F as an interstitial at the interface of NiSi(101) on Si(111), 1.95×10¹⁴ per cm² by r2SCAN (remark: another sort of site lies lower; a lone dopant may differ; an idealized interface; this method failed its lab check) => relative energy of an interstitial in bulk silicon (main interface site as zero) 1.86 eV, energy at an interstitial site in the interface with respect to the main interfacial site 0.00 eV, energy with respect to the main interfacial site when replacing silicon in the first atomic layer of NiSi -0.25 eV, energy of an interstitial in bulk NiSi relative to the main interface site 3.43 eV, energy at the Si site in bulk NiSi relative to the main interface site 3.12 eV, energy at the Ni site in bulk NiSi relative to the main interface site 3.15 eV
NiGe(101)/Ge(111) junction with Sc replacing Ni at the interface, 1.79×10¹⁴ atoms/cm² by HSE06 (remark: another sort of site lies lower; a nearly equal site gives another shift; a lone dopant may differ; an idealized interface; the same calculation in r2SCAN failed its lab check) => energy change on moving the impurity from the main interface site to the Ni site in the second atomic layer of NiGe 0.00 eV, ΔE vs. main interface site (Ge site, 3rd atomic layer of NiGe) -0.25 eV, energy at the Ni site in bulk NiGe relative to the main interface site 1.45 eV
MoSi2(001)/Si(110) interface with S substituted for Si, 1.59×10¹⁴ atoms/cm² by HSE06 (remark: the contact is strongly strained; an idealized interface; the same calculation in r2SCAN failed its lab check) => energy change on moving the impurity from the main interface site to a substitutional site in the silicon interior 2.16 eV, energy difference ΔE (substitutional site in the 2nd Si atomic plane minus main interfacial site) 0.51 eV, energy with respect to the main interfacial site when replacing Si in the first atomic layer of silicon 0.00 eV, energy at the Si site in bulk MoSi2 relative to the main interface site 1.80 eV
B replacing Si at the interface between Si(001) and SiO2, dimer interface model, 1.69×10¹⁴ atoms/cm² by r2SCAN (remark: energies inside the insulator are largely the cost of charging the slab; an idealized interface; this method failed its lab check) => energy at the O site in bulk SiO2 relative to the main interface site 2.74 eV
P substituting for Ge or Si at the NiSi0.5Ge0.5(10-1)/Si0.5Ge0.5(111) interface, 1.88×10¹⁴ atoms/cm² by HSE06 (remark: an idealized interface; the same calculation in r2SCAN failed its lab check) => energy at the Ge site in bulk Si0.5Ge0.5 relative to the main interface site 1.48 eV, ΔE vs. main interface site (Si site, 3rd atomic layer of Si0.5Ge0.5) 1.25 eV, energy with respect to the main interfacial site when replacing germanium in the first atomic layer of NiSi0.5Ge0.5 0.00 eV, energy at the Ge site in bulk NiSi0.5Ge0.5 relative to the main interface site 0.73 eV
substitutional Be impurity (Ge or Si site) at the Si0.5Ge0.5-on-Si(001) interface, 1.69×10¹⁴ atoms/cm² by r2SCAN (remark: the alloy is an ordered stand-in) => energy change on moving the impurity from the main interface site to the Ge site in the second atomic layer of Si0.5Ge0.5 0.09 eV, energy change on moving the impurity from the main interface site to the Si site in the second atomic layer of Si0.5Ge0.5 0.00 eV, energy at the Ge site in bulk Si0.5Ge0.5 relative to the main interface site -0.02 eV, energy at the Si site in bulk Si0.5Ge0.5 relative to the main interface site -0.10 eV
β-Si3N4/Si(111) interface with interstitial Na, 1.95×10¹⁴ atoms/cm² by HSE06 (remark: another sort of site lies lower; an idealized interface; this method failed its lab check) => relative energy of an interstitial in bulk silicon (main interface site as zero) 1.98 eV, site preference energy for N substitution in the interface, measured from the main interface site -0.41 eV, energy at an interstitial site in the interface with respect to the main interfacial site 0.00 eV
Sc3Si5(11-20)/Si(001) interface with As substituted for Si, 1.12×10¹⁴ atoms/cm² by r2SCAN (remark: an idealized interface; this method failed its lab check) => energy at the Si site in bulk Sc3Si5 relative to the main interface site 0.41 eV
Ga in place of Ge at the interface of PdGe(001) on Ge(111), 1.2×10¹⁴ per cm² by r2SCAN (remark: an idealized interface; this method failed its lab check) => energy change on moving the impurity from the main interface site to a substitutional site in the germanium interior 0.77 eV, energy for Ge-site substitution in the sixth atomic plane of Ge with respect to the main interfacial site 0.72 eV, dopant energy on the Ge lattice site in the third Ge atomic layer from the interface, relative to the primary interface site 0.59 eV, energy with respect to the main interfacial site when replacing Ge in the first atomic layer of germanium 0.45 eV, energy with respect to the main interfacial site when replacing germanium in the first atomic layer of PdGe 0.08 eV, relative energy for Ge-site substitution in the fourth PdGe atomic layer (main interface site = 0) 0.00 eV
Se_As at the Ag(110)/GaAs(110) interface, 2.2×10¹⁴ atoms/cm² by HSE06 (remark: a lone dopant may differ; an idealized interface; the same calculation in r2SCAN failed its lab check on Si and Ge) => energy at the As site in bulk GaAs relative to the main interface site 1.26 eV, energy change on moving the impurity from the main interface site to the As site in the second atomic layer of GaAs 0.14 eV, energy with respect to the main interfacial site when replacing arsenic in the first atomic layer of GaAs 0.00 eV
MoSi2(110)/Si(001) interface with In substituted for Si, 1.12×10¹⁴ atoms/cm² by r2SCAN (remark: an idealized interface; this method failed its lab check) => energy change on moving the impurity from the main interface site to a substitutional site in the silicon interior 1.16 eV, ΔE (substituting for Si in Si atomic layer 7, with respect to the main interfacial site) 1.09 eV, dopant energy on the Si lattice site in the third Si atomic layer from the interface, relative to the primary interface site 0.17 eV, site preference energy for Si substitution in the interface, measured from the main interface site 0.13 eV, energy with respect to the main interfacial site when replacing Si in the first atomic layer of silicon 0.00 eV, energy at the Si site in bulk MoSi2 relative to the main interface site 1.90 eV
Te in place of Si at the interface of C54-TiSi2(111) on Si(001), 1.12×10¹⁴ per cm² by HSE06 (remark: an idealized interface; the same calculation in r2SCAN failed its lab check) => energy change on moving the impurity from the main interface site to a substitutional site in the silicon interior 2.07 eV, dopant energy on the Si lattice site in the third Si atomic layer from the interface, relative to the primary interface site 0.35 eV, energy with respect to the main interfacial site when replacing Si in the first atomic layer of silicon 0.00 eV, substitutional impurity energy on the Si site in bulk C54-TiSi2, relative to the main interface site 1.20 eV